BaZn2As2 (P-3m1) by PBEsol -> bulk modulus B_0 58 GPa
TiBi2FeO6 (R-3) by PET-OMat-S (machine-learned potential) -> bulk modulus B_0 100 GPa
Zr4Ni (I4/mmm) by SevenNet-0 (machine-learned potential) -> bulk modulus B_0 103 GPa
WCu4 (I4/m) by SevenNet-l3i5 (machine-learned potential) -> bulk modulus B_0 183 GPa
MnCo2Ni (I-4m2) by LDA -> bulk modulus B_0 267 GPa
CdPb2Br6 (R-3m) by rVV10 -> bulk modulus B_0 20 GPa
TiV2CrC4 (R3m) by SevenNet-l3i5 (machine-learned potential) -> bulk modulus B_0 339 GPa
V8CrMo (C2/m) by MACE-MPA-0 (machine-learned potential) -> bulk modulus B_0 210 GPa
Zr2CuAs2 (P63/mmc) by PBEsol -> bulk modulus B_0 137 GPa
Zr3TiV2Ge4 (Amm2) by PET-MAD-S 1.6 (machine-learned potential) -> bulk modulus B_0 129 GPa
VW3S7Te (P3m1) by r2SCAN+D3(BJ) -> bulk modulus B_0 57 GPa
SnZn3S2Se2 (Cmm2) by PBEsol -> bulk modulus B_0 49 GPa
Mo2Ag2NiAl3 (P4mm) by r²SCAN -> bulk modulus B_0 152 GPa
Cs3Cl2Br (P-6m2) by PET-OMat-S (machine-learned potential) -> bulk modulus B_0 11 GPa
OsCoSn4 (I422) by PET-OMat-S (machine-learned potential) -> bulk modulus B_0 118 GPa
Ag3SCl2 (Immm) by SevenNet-l3i5 (machine-learned potential) (remark: doubtful: it relaxed to a cell whose proportions differ from the given one's by over 8%) -> bulk modulus B_0 43 GPa
YOs2GeP (I4mm) by MACE-MPA-0 (machine-learned potential) -> bulk modulus B_0 159 GPa
Ba2Cu2STeF2 (P4mm) by PET-MAD-S 1.6 (machine-learned potential) -> bulk modulus B_0 57 GPa
InBPSb (P3m1) by PBEsol -> bulk modulus B_0 77 GPa
Zr4Ta4SiGe3 (Pm) by r²SCAN -> bulk modulus B_0 166 GPa
HgAlInSe2Te2 (C2) by MACE-MPA-0+D3(BJ) (machine-learned potential) -> bulk modulus B_0 33 GPa
Fe2Co3PtNi2 (Cmmm) by PBEsol -> bulk modulus B_0 234 GPa
MnPd2Pt9 (P4/mmm), on the lattice of MnCo2Pt9 by r²SCAN -> bulk modulus B_0 283 GPa
YIrP (P-6m2) by PET-OMat-S (machine-learned potential) -> bulk modulus B_0 141 GPa